First-principles data

1. gas-phase protolysis of the molybdenum complex Mo(N(CH3)2)4 by N2H4 to give Mo(N(CH3)2)3(NH2NH) + HN(CH3)2: transition-state theory with Eckart tunneling on ωB97M-V//ωB97X-D3(BJ) (remark: this method missed its lab check on rates) log₁₀ reaction probability per collision (100 °C, high-pressure limit) -11.7, log₁₀ reaction probability per collision (200 °C, high-pressure limit) -10.5, log₁₀ reaction probability per collision (300 °C, high-pressure limit) -9.6, log₁₀ reaction probability per collision (400 °C, high-pressure limit) -8.9
2. reaction CoCp(CO)2* → Co(CO)2* + (Cp)* on Si-terminated CoSi2(111) precovered with 5.4 CH3 per nm², 1.49 nm² of surface per periodic cell: optB88-vdW//rev-vdW-DF2 (remark: the same calculation in rev-vdW-DF2 missed its lab check on clean surfaces' barriers; the surface itself rearranges; DFT didn't follow the whole path) activation energy from the adsorbed reactant 0.20 eV, transition-state energy relative to the gas-phase reactant -1.13 eV
3. zircon-type HfSiO4, Y-vacancy pair (Y_Hf–V_O), lowest-energy configuration for each charge state: r2SCAN (remark: the pair may not be bound; not checked against measurements) relaxation volume of the defect with charge -2, electron chemical potential at the VBM 7.1 Å3, relaxation volume for q = -2, EF at the CBM -0.9 Å3
4. amorphous 1:3:2 indium-gallium-zinc oxide, Zn atom (bonded to 5 O; 3.43 Å from the defect) at an O vacancy (charge +2; the missing O was bonded to 2 Ga and 1 Zn; nearest metals Ga at 1.9 Å, Zn at 2.6 Å, Ga at 2.6 Å, Ga at 3.3 Å and Zn at 3.4 Å): r2SCAN (remark: not checked against measurements; a learned potential made the glass; without the cell's charged background, about 0.2 eV higher per unit of positive charge; with the core hole its sign may differ) Zn 1s binding energy shift in the initial-state approximation, relative to the Zn mean in the pristine film 0.12 eV, initial-state Zn 1s core-level binding energy shift relative to the same atom in the defect-free structure 0.05 eV
5. hydroxylated α-Al2O3(0001) (15.3 bridging OH/nm²), band of the antisymmetric deformation of CH3 bonded to C (2 modes per cell) at the reacting site after the step O-H* + Ru(EtCp)2 → O-Ru(EtCp)* + EtCpH, cell covering 1.4 square nanometres: PBEsol (remark: such values missed their lab check in r2SCAN+rVV10; the product may have lower forms) mean harmonic wavenumber weighted by IR intensity 1428 cm⁻¹
6. GaAs (space group F-43m), N on As's site at the Ga core of the 30° Shockley partial, Burgers vector 1/6⟨112⟩, line along ⟨110⟩, glide plane (111), core structure: glide set, with its core atoms paired along the line, one defect per 16.0 Å of line: r2SCAN (remark: this method missed its lab check in Si) defect–dislocation binding energy at EF = EV + 0.18 eV, positive for attraction 0.51 eV, defect–dislocation binding energy at EF = EV + 0.88 eV, positive for attraction 0.44 eV
7. N_O in amorphous In-Ga oxide (In:Ga = 1:5), O site, d(Ga–O) = 1.84, 1.85, 2.14 Å in the defect-free cell: r2SCAN (remark: a learned potential made the glass; not checked against measurements, and a related check on crystals missed; a single hole may be bound too weakly; one site in one model) (0/+1) donor level below the conduction band 0.96 eV, (-1/0) acceptor level below the conduction band 0.28 eV, (0/+1) donor level above the valence band 1.12 eV, (-1/0) acceptor level above the valence band 1.80 eV
8. adsorbed CO on Rh(111) with preadsorbed O at 11.9 atoms/nm², 1.01 nm² of surface per periodic cell: r²SCAN+rVV10//rev-vdW-DF2 (remark: the same calculation in rev-vdW-DF2 missed its lab check on clean surfaces; the slab's lower magnetic state isn't used) adsorption energy (negative values indicate binding) -1.70 eV, adsorption energy relative to that on the clean surface (positive = destabilized) 0.60 eV
9. zinc-blende GaP (space group F-43m), O-vacancy pair (O_P–V_Ga), charge -1, spin 1/2, about C1 symmetry, nucleus: Ga with 4 P at 2.33 to 2.38 Å, 2.33 Å from the atom with the most spin: DD-PBE0 on HSE06 geometries (remark: the isotropic part lacks core polarization) ⁶⁹Ga isotropic hyperfine coupling -30.0 MHz, Ga-69 dipolar hyperfine constant A_dip (A∥ = A_iso + 2A_dip) 1.95 MHz
10. dissociation of adsorbed CH3CH2I into adsorbed CH2CH2I and H on O-precovered Mo(110) (10.7 O atoms per nm²), 1.12 nm² of surface per periodic cell: rev-vdW-DF2 (remark: the layer has a lower arrangement that the search missed; the barrier may be too high, as the path starts above the reactants' lowest state; the layer rearranges into a higher form than its reference, and a lower one may exist; further bonds break past the saddle) length of the breaking C-H bond in the transition state 1.63 Å, TS imaginary mode frequency with a frozen slab (absolute value) 786 cm⁻¹, net QTAIM charge on the adsorbate in the transition state -0.17 e, zero-point energy contribution to the forward activation barrier -0.14 eV
11. B3 AlAs, Si-Si pair (Si_Al–Si_Al), charge state 0: r2SCAN (remark: such values missed their lab check; one k-point can split like atoms by about 0.3 eV) initial-state As 3d core-level shift ΔEB with respect to the perfect crystal for the atom at 1.8 Å from the defect centre -0.21 eV, mean initial-state As 3d binding energy shift of 2 atoms at 2.5 Å from the defect centre, relative to the pristine crystal 0.13 eV, initial-state As 3d core-level shift ΔEB with respect to the perfect crystal for the atom at 3.4 Å from the defect centre 0.11 eV, mean initial-state As 3d binding energy shift of 2 atoms at 3.8 Å from the defect centre, relative to the pristine crystal 0.49 eV, initial-state As 3d core-level shift ΔEB with respect to the perfect crystal for the atom at 5.0 Å from the defect centre -0.09 eV, initial-state As 3d core-level shift ΔEB with respect to the perfect crystal for the atom at 5.3 Å from the defect centre 0.46 eV
12. AlN(10-10) (clean surface), C atom (in C4F3; bonded to F and C, and to N of the surface) of reacted hexafluorobutadiene (split into 3 × F (on Al) and C4F3 (on Al and N)), adsorbed at an areal density of 1.08/nm²: r²SCAN on r²SCAN+rVV10 geometries (remark: other products may be lower) Bader charge on C in the ground state 1.49 e
13. ZnEt2 adsorbed on hydroxylated monoclinic ZrO2(-111), with 2.3 terminal OH, 2.3 bridging OH and 2.3 H2O per nm², undissociated, 0.75 molecules/nm²: rev-vdW-DF2//r²SCAN+rVV10 (remark: not checked against measurements) E_ads (negative for stable adsorption) -0.57 eV
14. dimerized Ge(100) (2×1) fully covered by OH/H pairs, one per dimer, with the OH groups in line along one side of the row, W atom (in F5W; bonded to 5 F, and to O of the surface) of the adsorbed product of the step O-H* + WF6 → O-WF5* + HF, adsorbed at an areal density of 0.78/nm²: PBEsol ΔSCF on r²SCAN+rVV10 geometries (remark: its lab check passed, but had no case like this; its calibration, in a metal, may not carry over; the product may have lower forms; less sure, as electrons probably drifted into a level that the hole pulls down; functionals disagree widely; less sure for a transition metal in a compound) EB(W 4f7/2) (adsorbate-free surface E_vac = 0, calibrated to one experimental line) 40.12 eV
15. MgZn7Se8 (space group F-43m), Bi on Se's site, an ordered alloy, on the 16e site with 4 Zn neighbours at a mean 2.47 Å: DD-RSH-CAM (remark: this method missed its lab check on levels) emission FWHM at 300 K for hole capture in charge state -1 0.34 eV
16. bixbyite (Ia-3) In2O3 with a hydroxylated (111) face carrying bridging OH at an areal density of 3.4 nm⁻², C atom (in C4H10Ga; bonded to 2 H, C and Ga; C-C 1.53 Å, C-Ga 1.98 Å) of the adsorbed product of the step O-H* + GaEt3 → O-GaEt2* + C2H6, adsorbed at an areal density of 0.56/nm²: r²SCAN ΔSCF on r²SCAN+rVV10 geometries (remark: not checked against measurements; the product may have lower forms) ΔBE(C 1s) relative to C bonded to 2 H, C and Ga in gaseous GaEt3 -1.21 eV, ΔEi for C 1s relative to C bonded to 2 H, C and Ga in gaseous GaEt3 -0.29 eV, final-state (screening) part of the C 1s shift (relative to C bonded to 2 H, C and Ga in gaseous GaEt3) -0.92 eV
17. Zr-for-B substitution in a suspended h-BN monolayer: HSE06 (remark: such sites, shapes and spins missed their lab check) N_↑ − N_↓ (q = +1) 0.0 μB, d(Zr–N) to the nearest neighbour at q = +1 1.94 Å, Bader charge of Zr for the defect in charge state +1 2.26 e, N_↑ − N_↓ (q = 0) 1 μB, d(Zr–N) to the nearest neighbour at q = 0 1.99 Å, Bader charge of Zr for the defect in charge state 0 1.73 e
18. fluorinated wurtzite ZnO(10-10) (F coverage 11.9 nm⁻²), surface Zn atom (bonded to O and 2 F, and to Cl of the adsorbate; 1.3 Å below the adsorbate-free surface's top heavy atom) beside reacted SiCl4 (split into Cl3Si (on O) and Cl (on Zn)), adsorbed at an areal density of 0.75/nm²: r²SCAN ΔSCF on r²SCAN+rVV10 geometries (remark: its lab check passed, but had no case like this; the surface is metastable, as it has a lower form; other products may be lower) Zn 2p3/2 relative binding energy (substrate line set to zero) 0.78 eV, initial-state contribution to the Zn 2p3/2 core-level shift relative to the substrate peak 0.21 eV, relaxation contribution to the Zn 2p3/2 chemical shift with respect to the substrate peak 0.57 eV
19. amorphous Ga-Zn oxide (Ga:Zn = 1:5), O atom (neighbours Ga at 1.89 Å (which has 4 O), Zn at 1.91 Å (4 O), Zn at 1.98 Å (4 O), Zn at 2.08 Å (4 O)), defect-free, quenched sample 2, 1 eV broadening, energy scale calibrated to ZnO's measured peak: r²SCAN with a full core hole (remark: such values missed their lab check; a learned potential made the glass) oxygen K-edge photoabsorption onset (defined by σ reaching 0.25 Mb) 532.60 eV, normalized first moment of the O K-edge XAS spectrum over 528–548 eV 539.01 eV, 1st peak energy in O K-XANES (of 3 peaks) 536.0 eV, hν at the 2nd of 3 O K-edge absorption maxima 537.6 eV, energy of the 3rd of 3 peaks in the O K-edge XAS spectrum 546.1 eV
20. amorphous In-Zn oxide (In:Zn = 1:2), Zn atom (neighbours O at 1.87, 1.88 and 1.93 Å; nearest metal Zn at 2.88 Å; 2.32 Å from the defect) at an O vacancy (charge +2; the missing O was bonded to 4 Zn; nearest metals Zn at 2.0 Å, Zn at 2.1 Å, Zn at 2.3 Å, Zn at 2.5 Å and Zn at 3.5 Å): LAK on r²SCAN geometries (remark: such values missed their lab check; a learned potential made the glass; includes a lasting rearrangement of the glass) ⁶⁷Zn NMR quadrupolar coupling parameter C_Q 54.7 MHz, quadrupolar asymmetry 0.19
21. reaction Al(Me-amd)(CH3)2* → Al(Me-amd)(CH3)* + CH3* on Al-terminated θ-CuAl2(001), Me-amd: N,N'-dimethylacetamidinate: harmonic transition-state theory on optB88-vdW//rev-vdW-DF2 (remark: the same calculation in rev-vdW-DF2 missed its lab check on barriers; the barrier may be far too high, as the top wasn't joined to the reactant; no saddle, as the path falls straight to the products) log10(k1/s⁻¹), forward step, T = 200 °C 3.8, log10(k1/s⁻¹), forward step, T = 300 °C 5.2, log10(k1/s⁻¹), forward step, T = 400 °C 6.1, 300 °C reverse rate constant per site at unit coverages, log10(k/s⁻¹) 3.5, log10 of the probability of reaction per surface impingement from the gas at 300 °C -0.2
22. GaP:Si (F-43m, N_Si = 3.9×10²⁰ cm⁻³, 1.56% of P sites), periodically repeated neutral dopants, lattice constants fixed at the undoped r2SCAN values, no SOC: TASK on r²SCAN geometries (remark: not checked against measurements) number of valence-band holes per acceptor 1
23. reaction Ir(MeCp)(cod)* → Ir(cod)* + (MeCp)* on Ir(111) precovered with 5.6 CO per nm², 1.61 nm² cell, cod: 1,5-cyclooctadiene: r²SCAN+rVV10//rev-vdW-DF2 (remark: the same calculation in rev-vdW-DF2 missed its lab check on clean surfaces' barriers; DFT didn't follow the whole path; the clean surface's value is doubtful) ΔΔE_TS (covered − clean, each vs. gas phase) 0.54 eV
24. Cd-doped 4H-SiC (P6₃mc, 1.56% of C sites substituted, 7.6×10²⁰ cm⁻³), ordered neutral h-site dopants, 4 Si neighbors, undoped-host lattice (r2SCAN), site sym. 3m, w/o SOC: HSE06 on r²SCAN geometries (remark: not checked against measurements; other states lie between the host-like edges) computed doping-induced band gap change between the host-like band edges 0.157 eV, computed HOMO–LUMO gap of the doped supercell over the sampled k-points 0.683 eV